Computed values

r2SCAN+rVV10 gives tetragonal bismuthyl iodide [P4/nmm, No. 129] a theoretical excess of a free layer's least direct gap over its band gap of 0.42 eV, a depth of a free layer's highest filled level below the vacuum's of 6.59 eV, a step in the vacuum level across a free layer of 0.00 eV, a theoretical excess of a free layer's band gap over the crystal's of 0.02 eV and a net moment of a free layer of 0 μB per nm².
r2SCAN+rVV10 gives indium selenobromide [P3m1, No. 156] a theoretical excess of a free layer's least direct gap over its band gap of 0.00 eV, a depth of a free layer's highest filled level below the vacuum's of 6.68 eV, a step in the vacuum level across a free layer of 1.21 eV, a theoretical excess of a free layer's band gap over the crystal's of 0.22 eV and a net moment of a free layer of 0 μB per nm².